ZrSi2 [Cmcm, orthorhombic], free-standing (110) nanofilm (thickness 0.48 nm), 8-atomic-layer slab with two Si-terminated surfaces, each cleaved 0.37 Å above the underlying Si layer by RPBE on rescaled r2SCAN geometries (remark: this method missed its lab check on elements' work functions; partly reconstructed from the ideal cut) -> WF 4.53 eV
hydroxylated m-ZrO2(-111) at a bridging OH coverage of 4.5 nm⁻², surface O atom (bonded to H, and to C of the adsorbate; 1.3 Å above the adsorbate-free surface's top heavy atom) beside reacted CF2 (split into CHFO (with OH from the slab, on Zr) and F (on Zr)), surface coverage 0.75 nm⁻² by r2SCAN ΔSCF on r2SCAN+rVV10 geometries (remark: its lab check passed, but had no case like this; other products may be lower; less sure, as electrons probably drifted into a level that the hole pulls down) -> BE(O 1s) relative to E_vac of the surface prior to adsorption (single-line experimental calibration) 540.64 eV, O 1s binding energy shift relative to the substrate peak 5.98 eV, final-state contribution to the O 1s core-level shift relative to the substrate peak 1.79 eV
rearranged form of fluorinated α-Al2O3(1-102), with terminal F and bridging F, after replacing 0.8 O per nm² by 2 F each, periodic surface cell, 1.22 nm² in area by r2SCAN+rVV10 (remark: a rebuilt layer, which a real surface needn't reach) -> change in vacuum level on surface modification, aligned to the potential in the slab interior 0.92 eV
elementary step C2H5* → C2H4* + H* on the Si-terminated (111) surface of NiSi2 at a preadsorbed Si coverage of 15.6 nm⁻², slab area 1.15 × 10⁻¹⁴ cm² per cell by optB88-vdW//rev-vdW-DF2 (remark: the same calculation in rev-vdW-DF2 missed its lab check on clean surfaces' barriers; the barrier may be too high, as the path starts above the reactants' lowest state; the surface itself rearranges) -> transition-state destabilisation relative to the clean surface, both energies referenced to the gas (positive = less stable) 0.21 eV